crystal	symmetry	case	theory	result
NaCrVO6	C2	-	hybrid DFT (HSE06)	theoretical Eg (direct) 3.53 eV
MgZr5Cu2	P4/mmm	-	DFT (r2SCAN)	net spin moment 0.13 μB/atom
CaCdSi	Pnma	-	r2SCAN+rVV10	crystallographic density Dx 4.51 g/cc; E_coh 3.23 eV/atom; electronic DOS g(EF) 0.111 per eV per atom
Sr2CoFeO6	P4/mmm	-	DFT (r2SCAN)	crystallographic density Dx 5.79 g/cc; energy above the convex hull of competing phases 37 meV per atom; E_coh 5.13 eV/atom; electronic DOS g(EF) 0.26 per eV per atom
Sr3TiIrO7	I4mm	-	DFT (r2SCAN)	crystallographic density Dx 6.51 g/cc; energy above the convex hull of competing phases 23 meV per atom; E_coh 5.79 eV/atom; electronic DOS g(EF) 0.16 per eV per atom
K2TaBr6	I4/mmm	-	r2SCAN+rVV10	cell volume per atom 31.2 Å³/atom
Tl2AgGaF6	R-3m	-	DFT (r2SCAN)	net spin moment 0.00 μB/atom
TcRhSi2	P21	-	DFT (r2SCAN)	cell volume per atom 13.3 Å³/atom
CuPS	Imm2	-	DFT (r2SCAN)	cell volume per atom 17.2 Å³/atom
Na2PtBr6	P-31m	-	r2SCAN+rVV10	crystallographic density Dx 4.87 g/cc; energy above the convex hull of competing phases 121 meV per atom; E_coh 2.79 eV/atom
In2Te4O11	C2/c	no spin	DFT (r2SCAN)	formation enthalpy -1.28 eV/atom
EuGaBS4	P2	-	DFT (r2SCAN)	cell volume per atom 20.6 Å³/atom
LaMg2ZnN3	P63/mmc	-	DFT (r2SCAN)	crystallographic density Dx 4.99 g/cc; E_coh 4.17 eV/atom
KPt2ScO6	P-31m	-	DFT (r2SCAN)	formation enthalpy -1.62 eV/atom
CsVTe2	I-4m2	-	DFT-PBE	cell volume per atom 38.3 Å³/atom
L12 NaPb3	-	-	DFT (r2SCAN)	formation enthalpy -0.16 eV/atom
CsGdAlCl7	R-3	-	DFT (r2SCAN)	cell volume per atom 36.2 Å³/atom
Ba2Pt3Si5	Ibam	-	DFT-PBE	net spin moment 0.00 μB/atom
Li2MnO2	P-3m1	double counting: following, kelvin: 600	PBEsol+DMFT at 600 K	percentage of magnetic-ion-derived states at the poorer edge of the DMFT gap Eg, reported as 0 if Eg is zero or set by a wide band 47 %
CaRh2B2	Fddd	-	DFT-PBE	formation enthalpy -0.61 eV/atom
Na2Sr(OH)2S·6H2O	Cm	-	r2SCAN+rVV10	cell volume per atom 9.4 Å³/atom
LuRhIn5	P4/mmm	-	DFT (r2SCAN)	shear elastic modulus 36.1 GPa; tensile modulus 94 GPa
ScTi3S6	P1	-	DFT (r2SCAN)	cell volume per atom 18.7 Å³/atom
PbAuCl2F	Cmme	-	hybrid DFT (HSE06)	formation enthalpy -1.19 eV/atom